DFT results

With PBEsol, we obtain for tetragonal Ti₂Sn(001) (I4/mmm) (d_slab = 18.0 Å) a D(E) averaged from about 0.2 eV below to about 0.2 eV above E_F of 1.644 states/eV per atom.
With LDA, we obtain for Mg2Au3Bi (P4/mmm) a D(E) averaged from about 0.2 eV below to about 0.2 eV above E_F of 0.361 states/eV per atom.
Calculations on tetragonal Ti₂Ag₃(100) (P4/nmm) (d_slab = 6.7 Å) with HSE06 yield a D(E) averaged from about 0.2 eV below to about 0.2 eV above E_F of 0.430 states/eV per atom, a spin polarization near the Fermi level of 9.65 % and a maximum local spin moment of 1.631 μ_B.
With HISS+SOC, we obtain for a 2D form of monoclinic WReS₃Se (Cm) (3-layer-thick film) a D(E) averaged from about 0.2 eV below to about 0.2 eV above E_F of 0.322 states/eV per atom.
Calculations on monoclinic Sr₂Pt₂Al₃(100) (C2/m) (d_slab = 4.9 Å) with PBEsol (remark: doubtful) yield a D(E) averaged from about 0.2 eV below to about 0.2 eV above E_F of 0.574 states/eV per atom.
Calculations on the (110) surface of Y5Zn (P4/mmm) (10.0 Å film) with r2SCAN yield a D(E) averaged from about 0.2 eV below to about 0.2 eV above E_F of 1.564 states/eV per atom.
Calculations on monoclinic InGa₄Al (C2/m) with mBEEF (remark: doubtful) yield a D(E) averaged from about 0.2 eV below to about 0.2 eV above E_F of 0.387 states/eV per atom.
Calculations on a (010) film of Ni3AsS (about 13 Å thick (on the ordered crystal's own axes), with Se for the outermost S) with GAM yield a D(E) averaged from about 0.2 eV below to about 0.2 eV above E_F of 0.734 states/eV per atom.
With PBEsol, we obtain for trigonal Co₂NiGa₃(101̄0) (P3̄m1) (d_slab = 7.0 Å) a D(E) averaged from about 0.2 eV below to about 0.2 eV above E_F of 0.614 states/eV per atom, a spin polarization near the Fermi level of -25.48 % and a maximum local spin moment of 0.545 μ_B.
Calculations on B11 TiAu(100) (P4/nmm) (d_slab = 8.3 Å) with r²SCAN+SOC yield a D(E) averaged from about 0.2 eV below to about 0.2 eV above E_F of 0.943 states/eV per atom.
With r2SCAN, we obtain for tetragonal ZrNbMn₂ (P4/mmm) a D(E) averaged from about 0.2 eV below to about 0.2 eV above E_F of 0.630 states/eV per atom, an average v_F of 4.564 10⁵ m/s, a spin polarization near the Fermi level of -47.83 % and a maximum local spin moment of 0.507 μ_B.
With HSE06, we obtain for tetragonal BaCu₂Sb₂(100) (P4/nmm) (d_slab = 6.9 Å) a D(E) averaged from about 0.2 eV below to about 0.2 eV above E_F of 0.355 states/eV per atom.
With HSE06, we obtain for a (111) film of Mg3Ga (about 12 Å thick, with Sn for the outermost Ga) a D(E) averaged from about 0.2 eV below to about 0.2 eV above E_F of 0.381 states/eV per atom.
Calculations on a (110) film of MgZrAg (about 12 Å thick (on the ordered crystal's own axes)) with SCAN+rVV10 yield a D(E) averaged from about 0.2 eV below to about 0.2 eV above E_F of 0.689 states/eV per atom.
Calculations on hexagonal ScCuIn(112̄0) (P6₃/mmc) (d_slab = 4.5 Å) with r²SCAN+SOC yield a D(E) averaged from about 0.2 eV below to about 0.2 eV above E_F of 0.981 states/eV per atom.
With r²SCAN+SOC, we obtain for orthorhombic LiLaSn₂(001) (Cmcm) (d_slab = 11.3 Å) a D(E) averaged from about 0.2 eV below to about 0.2 eV above E_F of 0.437 states/eV per atom.
With LDA, we obtain for hexagonal TiCrAlC(112̄0) (P6̄m2) (d_slab = 7.3 Å) a D(E) averaged from about 0.2 eV below to about 0.2 eV above E_F of 0.903 states/eV per atom, a spin polarization near the Fermi level of 0.16 % and a maximum local spin moment of 0.105 μ_B.
Calculations on monoclinic Mg₂Ir₃Zn₆(001) (C2/m) (d_slab = 9.5 Å) with MS1 yield a D(E) averaged from about 0.2 eV below to about 0.2 eV above E_F of 0.368 states/eV per atom.
Calculations on a film, in (010) orientation, of FeCo₅ (approximately 10 Å thick, with Pt on the outermost Co sites) with r2SCAN yield a D(E) averaged from about 0.2 eV below to about 0.2 eV above E_F of 0.655 states/eV per atom, a spin polarization near the Fermi level of -46.16 % and a maximum local spin moment of 3.154 μ_B.
With PBEsol, we obtain for tetragonal Sc₄TiIn₅(101) (P4/mmm) (d_slab = 9.3 Å) (remark: doubtful: two programs disagree under PBEsol) a D(E) averaged from about 0.2 eV below to about 0.2 eV above E_F of 0.884 states/eV per atom and a maximum local spin moment of 0.438 μ_B.
Calculations on tetragonal SrHfPt (P4/nmm) with PBEsol yield a D(E) averaged from about 0.2 eV below to about 0.2 eV above E_F of 0.866 states/eV per atom, an isotropic shear modulus μ (Hill approximation) of 26.25 GPa, a Young's modulus E in the Hill approximation of 68.84 GPa, a C11 of 124.7 GPa, a C12 of 42.63 GPa and a C13 of 41.76 GPa.
With HSE12s, we obtain for a (101) film of BaSr2In3 (about 8 Å thick ({310} on the underlying cubic axes), with Al for the outermost In) a D(E) averaged from about 0.2 eV below to about 0.2 eV above E_F of 0.534 states/eV per atom.
With PBEsol, we obtain for the (100) surface of LaRhAgGa2 (P4/nmm) (4.3 Å film) a D(E) averaged from about 0.2 eV below to about 0.2 eV above E_F of 0.543 states/eV per atom.
With MS-B86bl, we obtain for CaLa2Pt2 (P4/mbm) a D(E) averaged from about 0.2 eV below to about 0.2 eV above E_F of 0.790 states/eV per atom.
With HSE12s, we obtain for the (100) surface of SrPtAgGa2 (P4/nmm) (4.4 Å film) a D(E) averaged from about 0.2 eV below to about 0.2 eV above E_F of 0.487 states/eV per atom.
Calculations on tetragonal Mg₄Au₅Al (P4/mmm) with HSE06 yield a D(E) averaged from about 0.2 eV below to about 0.2 eV above E_F of 0.217 states/eV per atom.
Calculations on tetragonal TiAu₄(100) (I4/m) (d_slab = 6.5 Å) with r²SCAN+SOC yield a D(E) averaged from about 0.2 eV below to about 0.2 eV above E_F of 0.691 states/eV per atom.
Calculations on tetragonal Pt₂Pd (I4/mmm) with r²SCAN+D3(BJ)-ATM yield a D(E) averaged from about 0.2 eV below to about 0.2 eV above E_F of 1.799 states/eV per atom and an average v_F of 3.468 10⁵ m/s.
With r2SCAN, we obtain for the (100) surface of BaMgAu (P4/nmm) (13.4 Å film) (remark: doubtful) a D(E) averaged from about 0.2 eV below to about 0.2 eV above E_F of 0.809 states/eV per atom.
With HSE06, we obtain for tetragonal Pt₄Si (P4/nmm) (remark: doubtful) a D(E) averaged from about 0.2 eV below to about 0.2 eV above E_F of 0.393 states/eV per atom.
With r2SCAN, we obtain for the (111) surface of Na (Im-3m) (4.8 Å film) (remark: doubtful) a D(E) averaged from about 0.2 eV below to about 0.2 eV above E_F of 0.518 states/eV per atom.
Calculations on tetragonal YScCu(110) (I4mm) (d_slab = 14.1 Å) with BLYP yield a D(E) averaged from about 0.2 eV below to about 0.2 eV above E_F of 1.380 states/eV per atom.